Crystal; Space group; Case; Method; on-site force constant of Na along the softest direction [eV/Å²]; Intermediate principal value of the onsite force-constant tensor Φii of the sodium atom [eV/Å²]; on-site force constant of Na along the stiffest direction [eV/Å²]
bixbyite In2O3; Ia-3; Na on In's site, C2-symmetric In site, charge -2; DFT-r2SCAN; 3.7; 5.5; 6.3